First-principles data

r2SCAN predicts that CrNi3 (Pm-3m) (on the lattice of CrIr3) has an average nearest-neighbor distance of 2.691 angstrom and an average of the 12 shortest interatomic distances from the Ni site of 2.691 angstrom.

r2SCAN+D3(BJ) predicts that VWSe3Te (P3m1) (on the lattice of TaWSe3Te) has an average nearest-neighbor distance of 2.556 angstrom and an average of the 6 shortest interatomic distances from the V site of 2.589 angstrom.

r2SCAN predicts that triclinic Ag4O3S3 (#1) (+2% biaxial strain parallel to (100), zero out-of-plane strain) has an average nearest-neighbor distance of 2.123 angstrom, a minimum distance from Ag to its nearest neighbors of 1.997 angstrom and a longest Ag bond length in the first coordination shell of 2.371 angstrom.

PBEsol predicts that tetragonal CdSn3 (#139) (lattice parameters set to InSn3 values) has an average nearest-neighbor distance of 3.317 angstrom and an average of the 12 shortest interatomic distances from the Cd site of 3.336 angstrom.